Calculated properties

According to r2SCAN+U+rVV10, CrF3 (chromium fluoride) [P6322, no. 182] has an E_form of -3.03 eV/atom. Experimentally, CrF3 (R-3c) has a formation enthalpy of -1173 kJ/mol (298 K).
According to r2SCAN+rVV10, MgNi4S5 (magnesium nickel sulfide) [P63/mmc, no. 194] has an average volume per atom of 14.6 Å³ per atom.
According to r2SCAN+U, SrYCuFeO5 [P4mm, no. 99] has an E_form of -2.49 eV/atom.
According to BEEF-vdW, CoGe7 (cobalt germanide) [R-3m, no. 166] (compare: mixture) has an E_f (BEEF-vdW) of 0.020 eV/atom, a standard deviation σ_BEEF of the formation energy E_f of 0.051 eV/atom, a spread in the energy relative to the mixture of competing phases of 27 meV/atom and a proportion of ensemble members predicting it to be more stable than the competing-phase mixture of 3 %.
According to AFQMC on cohesion (against r2SCAN), Mg2PN3 [Cmc21] has a cohesive energy correction ΔE_coh from AFQMC of 0.00 eV/atom.
At the r2SCAN+rVV10 level, YBiIrO5 [Pmm2] shows an E_form of -1.99 eV/atom.
According to r2SCAN, Y3Pt4Ge4 (yttrium platinum germanide) [Immm, no. 71] has a theoretical density of 10.86 g/cm^3, an atomization energy per atom of 5.66 eV/atom and a N(EF) of 0.342 per eV per atom.
At the r2SCAN level, Ba5SrAuScHf2Ti2O18 [Cm, no. 8] shows a theoretical density of 6.89 g/cm^3, an energy relative to competing phases of 35 meV/atom and an atomization energy per atom of 6.19 eV/atom.
At the r2SCAN+U+rVV10 level, CrRuSbO7 [C2221, no. 20] shows a theoretical density of 6.02 g/cm^3, an energy relative to competing phases of 47 meV/atom and a N(EF) of 0.22 per eV per atom.
According to r2SCAN+rVV10, Gd2SnO5 [Cm] (remark: the magnetic order is undecided) has a total magnetic moment per atom of 0.00 μB/atom.
According to r2SCAN, MgSc3GeN5 [Pm] has a theoretical density of 4.29 g/cm^3, an energy relative to competing phases of 79 meV/atom, an atomization energy per atom of 5.68 eV/atom and a N(EF) of 0.03 per eV per atom.
At the HSE06 level, RbTlI2Br2 [C2/c, no. 15] shows an average volume per atom of 46.8 Å³ per atom.
At the r2SCAN level, P4Se2S8 [I41/amd, no. 141] shows a G of 2 GPa and a tensile modulus of 6 GPa.
According to r2SCAN, Ni5B3 (nickel boride) [C2/c, no. 15] has a theoretical density of 7.99 g/cm^3, an energy relative to competing phases of 7 meV/atom, an atomization energy per atom of 5.51 eV/atom and a N(EF) of 0.45 per eV per atom.
According to r2SCAN, Y2NiSnSe6 [Pnma] has a calculated energy gap of 0.00 eV.
According to r2SCAN+rVV10, Al2MoSe4 [C2/m] has a calculated energy gap of 0.00 eV.
According to r2SCAN, a (11-20)-oriented surface of Cs35Au36 intermetallic [P-6m2, no. 187] has a surface energy per unit area of 0.24 J/m2.
At the HSE06 level, Ra2SiO4 [P-3m1, no. 164] shows a calculated minimum vertical gap between the valence and conduction bands of 4.76 eV.
According to r2SCAN, the Mn3CuPo4(111) surface [I-42m, no. 121] (no spin) has a surface energy per unit area of 0.30 J/m2.
At the r2SCAN level, AgAlS2 [P-4m2] shows a theoretical density of 3.90 g/cm^3, an energy relative to competing phases of 38 meV/atom and an atomization energy per atom of 3.97 eV/atom. As measured, AgAlS2 (chalcopyrite, I-42d) has a density of 3.94 g/cm³.
At the r2SCAN level, the (031) surface of OsSb2O6 [P-1] shows a surface energy per unit area of 0.86 J/m2.
At the r2SCAN+U level, Ni3Mn9O16 (nickel manganese oxide) [P1, no. 1] shows a bulk elastic modulus of 175 GPa.
According to r2SCAN+U, Ca3CuFe2O7 (calcium copper iron oxide) [Pmc21, no. 26] has a total magnetic moment per atom of 0.00 μB/atom.
At the r2SCAN level, a (2-1-13)-oriented surface of ScGa2AlO6 (scandium gallium aluminum oxide) [R3, no. 146] shows a surface energy per unit area of 1.62 J/m2.
At the r2SCAN+rVV10 level, CuInO(AsO4) [P21/c, no. 14] shows a largest site-resolved magnetic moment of 0.69 μ_B, a μ_0M_s of 0.00 T and a magnetic energy difference ΔE = E_other − EFM (lowest-energy other order) of -10 meV per magnetic atom.
At the r2SCAN+rVV10 level, InSb (indium antimonide) [Pnnm, no. 58] shows a bulk elastic modulus of 42 GPa. Experiment gives InSb (zincblende, F-43m) a bulk modulus of 47.4 GPa.
At the r2SCAN level, LaZrO2 (lanthanum zirconium oxide) [Fd-3m, no. 227] shows a total magnetic moment per atom of 0.00 μB/atom.
At the r2SCAN level, BaOs2O6 (barium osmium oxide) [P4/mmm, no. 123] shows a total magnetic moment per atom of 0.00 μB/atom.
According to r2SCAN, K12Ga5Ge7H41 [Pm, no. 6] has a G of 8 GPa and a tensile modulus of 20 GPa.
According to r2SCAN, maghrebite (MgAl2(AsO4)2(OH)2·8H2O) has a G of 32 GPa and a tensile modulus of 82 GPa.
At the r2SCAN level, InVO4 (indium vanadium oxide) [P3121, no. 152] shows a theoretical density of 3.81 g/cm^3, an energy relative to competing phases of 143 meV/atom and an atomization energy per atom of 5.19 eV/atom. Measurements on InVO4 (phase not stated) find a density of 4.61 g/cm³ (crystalline phase).
At the r2SCAN level, CaMn3O4 (calcium manganese oxide) [I-42m, no. 121] shows a stabilization energy of the most stable spin configuration found, collinear or not, relative to the trial's own configuration of 18.1 meV per magnetic atom, a non-collinear energy gain ΔE at fixed cell and atomic positions of 21.0 meV per magnetic atom, an angle between moments on the nearest non-collinearly aligned neighbours of 124 °, an E(lowest collinear) − E(noncollinear) of 18.1 meV per magnetic atom, a noncoplanar energy gain ΔE vs. the lowest collinear or coplanar spin arrangement of 0.0 meV per magnetic atom and a stabilisation of the most favourable collinear or non-collinear magnetic structure with respect to FM of 221 meV per magnetic atom.